Calculated properties

I-4 ZnGa2Te4(100) on F-43m AlAs(110) / r2SCAN+rVV10 / work of separation 0.398 J/m² / shortest distance across 2.56 Å / interface dipole 0.359 eV
rhombohedral Bi$_{2}$Se$_{3}$(0001) with a hexagonal Ru(0001) overlayer / r2SCAN+rVV10 (remark: this method failed a lab check: work of separation) / work of separation 1.52 J/m²
orthorhombic Ca$_{3}$VN$_{3}$(100) with a cubic HfO$_{2}$(110) overlayer / r2SCAN+rVV10 / work of separation 1.27 J/m² / shortest distance across 2.09 Å / interface dipole 0.552 eV
orthorhombic YAlO$_{3}$(100) with a cubic Si(110) overlayer, coincidence cell 2 / r2SCAN+rVV10 / work of separation 2.00 J/m² / shortest distance across 1.77 Å / interface dipole 2.33 eV